Calculated properties

Cu3Pd(100) slab (I4/mmm, #139), d_slab = 7.4 Å / BLYP (remark: doubtful: it includes the strain energy of another functional's geometry) / surface energy γ 1.1 J m⁻²
In6Ga6As11P (Amm2) / hybrid DFT (HSE06) / bulk elastic modulus 60 GPa
ruthenium(IV) oxide (RuO2) (Pa-3, #205), C_O, sublattice concentration 1/16 / hybrid DFT (HSE06) (remark: doubtful: the cell isn't fully relaxed) / substitution energy E_sub 4.5 eV
ordered PtS0.5Se1.5 (Pm, #6), two-dimensional (2D) nanosheet, 2 layers thick / HSE06+D3 (remark: doubtful) / VBM depth below vacuum 5.8 eV
SnTi2 (I4/mmm, #139), neutral Ti_Sn, 27-site supercell / DFT-PBEsol / density of states within about 0.4 eV of the Fermi energy 1.079 states/eV per atom
InZnCsCl6(11-20) slab (P312, #149), d_slab = 9.7 Å / HSEsol / conduction band minimum below the vacuum level 3.4 eV
PtRh2Y (C2/m, #12), Al_Pt (site 1 of 2), sublattice concentration 1/9 / DFT-PBEsol / substitution energy E_sub -0.2 eV
Ag10LaSr (Pmmm, #47), neutral V_Ag (site 2 of 5), 24-site supercell / DFT (r2SCAN) / avg. 1NN radial relaxation around the defect (+ outward, − inward) -0.022 Å / greatest distance moved by any host atom 0.025 Å